Calculated properties

Crystal & Symmetry & Case & Method & Remark & Valence band maximum below the vacuum level [eV] & experiment \\
\hline
ordered PbSn2S1.5Se1.5 & P-3m1 & (10-10) surface plane, 10.8 Å film & LDA & - & 4.84 & - \\
scheelite lutetium niobate & I41/a & (001) surface plane, 8.1 Å film & MS1 & - & 7.48 & - \\
calcium hexafluorotitanate (CaTiF6) & - & (001)-oriented film, about 8 Å thick & PBEsol & - & 9.53 & - \\
KNaPdSe2 & Cmc21 & (110) surface plane, 10.7 Å film & HSE06 & - & 3.86 & - \\
GdFeO3-type BiRhO3 & - & (001) surface plane, 5.3 Å film & PBEsol & - & 4.21 & - \\
molybdenum ditelluride (MoTe2) & P63mc & 2D sheet, 1 layer & r2SCAN & - & 5.05 & MoTe2 (P63/mmc): ionisation energy = 4.9 eV ((0001) face, photoemission) \\
Ca3W2N6 & I4/mmm & (101) surface, 3.8 Å film & r²SCAN+SOC & - & 4.80 & - \\
Pb3SSeTe & C2/m & (100) surface, 13.0 Å film & r²SCAN+rVV10 & - & 4.58 & - \\
LuTeH & P-6m2 & (11-20) surface plane, 3.9 Å film & HSE06 & - & 6.19 & - \\
scandium(III) telluride (Sc2Te3) & Immm & (010) surface plane, 11.5 Å film & HISS & - & 5.77 & - \\
RbCl2F & P4/mmm & (110) surface plane, 8.4 Å film & EV93 & - & 5.91 & - \\
calcium magnesium tungstate (Ca2MgWO6) & P21/c & (010) surface plane, 11.1 Å film & r2SCAN & - & 5.82 & - \\
Cu2ZrSSeTe & C2/m & (001) surface plane, 7.0 Å film & PBEsol & - & 4.15 & - \\
Ca2HgI4 & R-3m & 2D sheet, 1 layer & rVV10 & - & 6.25 & - \\
LaCu2InO4 & P-3m1 & (11-20) surface, 5.4 Å film & r2SCAN & - & 4.07 & - \\
SnGeTe2 & Cm & (010) surface, 8.6 Å film & HISS & - & 4.86 & - \\
SrTe2 & I4/mcm & (100) surface, 3.5 Å film & N12-SX & - & 4.85 & - \\
BiSb3Se6 & P21/m & (010) surface, 8.0 Å film & HISS+SOC & - & 5.89 & - \\
ordered In0.4Al0.6P0.4As0.6 & C2 & (100) surface plane, 13.6 Å film & r²SCAN+SOC & - & 4.86 & - \\
PbSnSSe & R3m & (11-20) surface, 10.5 Å film & HSE06 & doubtful: the cells may differ in a second way, such as a distortion that only some of them made, so their differences needn't come from the stated change & 4.63 & - \\
Fr2RbLuF6 & Fm-3m & (110) surface plane, 13.6 Å film & vdW-DF2 & - & 6.73 & - \\
Fr2ScInCl6 & Fm-3m & (110) surface plane, 7.7 Å film & HSEsol & - & 6.89 & - \\
Hf3S3Se2Te & - & neutral Te-on-S antisite defect (Te_S) in a sheet, 36-atom cell & r2SCAN & - & 5.69 & - \\
Rb4BeP2 & - & (11-20)-oriented film, about 9 Å thick (on the ordered crystal's own axes), with Sn for the outermost Be & HSE06 & - & 2.92 & - \\
ordered Ga0.5Al1.5NP & P3m1 & (11-20) surface plane, 5.2 Å film & r²SCAN+rVV10 & - & 5.62 & - \\
arsenic (As) & P-3m1 & 2D sheet, 4 layers & OFR2 & - & 4.51 & - \\
SrCuP & P-6m2 & (11-20) surface plane, 10.1 Å film & r2SCAN & - & 3.17 & - \\
CoTeI & C2/m & 2D sheet, 1 layer & LDA+U & - & 4.94 & - \\
ordered Cd0.6Zn0.4S & Imm2 & (100) surface plane, 5.9 Å film & PBEsol & - & 5.90 & - \\
ZnInNO & Pca21 & (100) surface plane, 5.9 Å film & PBEsol & - & 5.18 & - \\
Sb2STe2 & P2/m & 2D sheet, 2 layers & rev-vdW-DF2 & - & 5.19 & - \\
ordered In0.75Ga0.25Se0.75S0.25 & Pmc21 & 2D sheet, 1 layer & r²SCAN+D3(BJ) & doubtful & 6.31 & - \\